Q: What does HSE06 on r²SCAN geometries give for an In atom (bonded to 6 O; to 5 O without the defect; 3.98 Å from the defect) at an O vacancy (charge +2; the missing O was bonded to 1 In and 2 Ga; nearest metals In at 2.1 Å, Ga at 2.2 Å, Ga at 2.4 Å, Ga at 3.0 Å and Ga at 3.7 Å) in amorphous indium gallium oxide with an atomic In:Ga ratio of 1:2 (remark: such values missed their lab check, which had only other elements; a learned potential made the glass; includes a lasting rearrangement of the glass)?
A: The quadrupole coupling constant C_Q of ¹¹⁵In is -212 MHz.

Task: estimate the r2SCAN result for brittle cleavage along a (101̄0) sheet of S solutes occupying N lattice sites in TaN (P6̄m2) (WC-type lattice, S density 2.95 nm⁻² or 1 in 4 primitive plane cells, charge-neutral cell, cut between atomic layers 1.70 Å apart, exposing N on one side and Ta on the other) (remark: not checked against measurements; r2SCAN probably overstates the clean faces' magnetism).
Answer: change in work of separation per S solute atom vs. the undoped crystal, without surface relaxation -2.79 eV, maximum traction under rigid separation 57.6 GPa and relative change in maximum cleavage stress compared with the pristine crystal -8.4 %

Task: estimate the r²SCAN+rVV10 result for the band of the torsion of OH bonded to Si (mixed with the motion of the slab's own bonds; skeletal bend at Si bonded to four O; one mode per cell) at the reacting site before the step O-H* + (O)2Hf(NEtMe)2* → (O)3Hf(NEtMe)* + HNEtMe (earlier: Hf(NEtMe)4 binds at O-H and loses NEtMe as HNEtMe, then the grafted group loses NEtMe as HNEtMe to another O-H) on amorphous SiO₂ with a surface OH density of 4.1 nm⁻² (cell area 1.5 nm²) (remark: not checked against measurements; one small patch, and a learned potential made the glass; less sure, as it couples to atoms that were held).
Answer: IR intensity per cell from the dynamic dipole normal to the surface 18 km/mol

Q: What does LC-ωPBE-D3(BJ)/SMD//B3LYP-D4 give for the aqueous cleavage of the Ge-O bond of Ge(GeH3)3-OH (a cluster model of germanium) by acid hydrolysis with H3O⁺ (plus 3 explicit H2O, etchant conc. 1 M, proceeding associatively) (remark: this method missed its lab check; the vibrations don't confirm a saddle)?
A: The ΔG‡ at 25 °C (maximum rise in G from the reactants or any prior minimum) is 31.5 kJ/mol and the log10 of the reaction rate per bond in 1/s from the Eyring equation at 25 °C with 1 M etchant is 7.3.